Calculated properties

cubic CsGeCl3 (Pm-3m) was studied in TASK, where its mean electron mass equals 0.19 m_e.

TiTa2NbO8 (Immm) was studied in CHGNet 0.3.0 (machine-learned potential), where its lowest optical phonon at the zone centre (negative if imaginary) equals 21.27 cm⁻¹.

Within DFT (PBE), TaW2Mo2C5 (P3m1) (at 3 gigapascals) is found to have a lattice constant a of 2.932 Å, a lattice constant c of 14.21 Å, a density of 12.56 g/cm³, a mean distance to the nearest neighbour of 2.195 Å, a shortest distance from C to its first shell of neighbours of 2.172 Å and a longest distance from C to its first shell of neighbours of 2.265 Å.

Experiment gives TiSe2 (hexagonal, P-3m1) at ambient pressure a density of 5.26 g/cm³. Within DFT (PBE), 1T-TiSe2 (P-3m1) (at 2 GPa) is found to have a density of 5.346 g/cm³, a mean distance to the nearest neighbour of 2.551 Å and a shortest distance from Ti to another atom of 2.551 Å.

FeGa2 (P4/mmm) (keeping the FeSi2 lattice) was studied in DFT (PBEsol), where its density of states within about 0.2 eV of the Fermi level equals 0.683 states/eV per atom, its mean Fermi velocity equals 3.208 10⁵ m/s, its spin polarisation near the Fermi level equals -29.05 % and its largest spin moment on one atom equals 0.484 μB.

Within MACE-MPA-0 (machine-learned potential), TlCaCl3 (Pm-3m) (on the lattice of CsCaCl3) is found to have a longitudinal speed of sound in a polycrystal of 3.082 km/s, a transverse speed of sound in a polycrystal of 1.684 km/s and an elastic Debye temperature of 174.7 K.

NaLiFe2Sb2 (P4mm) was studied in MACE-MPA-0 (machine-learned potential), where its bulk modulus equals 38 GPa.

MgZn2HgSe4 (Pmm2) (+1% biaxial strain in the (001) plane, other dimensions held) was studied in DFT (PBE), where its energy relative to the unstrained cell equals 1.525 meV/atom and its mean in-plane stress, positive in tension equals 1.012 GPa.

Within DFT (PBEsol), Sn6S3Se2Te (P2/m) is found to have a volume of 25.9 Å³/atom.

Within PET-MAD-S 1.6 (machine-learned potential), ordered Na0.5Li0.5Br (P4/mmm) is found to have a lowest optical phonon at the zone centre (negative if imaginary) of 21.56 cm⁻¹.

MoSSe (P-6m2) ([11-20]–[1-100] shear strain: +2.25%) was studied in GFN1-xTB (tight binding), where its energy relative to the unstrained cell equals 1.527 meV/atom and its shear stress equals 1.144 GPa.

Within PBE+D3(BJ), an atomically thin sheet of CuTe2Cl is found to have an electron affinity of 4.10 eV.